DFT results

formula; symmetry; method; result
AgMgZn2; I4/mmm, no. 139; r²SCAN; "lowest zone-centre optic mode frequency (negative when imaginary) 114.0 cm^-1; phonon resistivity ρ_ph perpendicular to c at room temperature 6.251 micro-ohm cm; c-axis ρ_e-ph at room temperature 11.17 micro-ohm cm; EPC constant λ 0.352; mean free path of electrons at room temperature 15.71 nm"
CuGe2IrSr; I-4m2, no. 119; PET-OMat-S (machine-learned potential); lowest zone-centre optic mode frequency (negative when imaginary) 60.31 cm^-1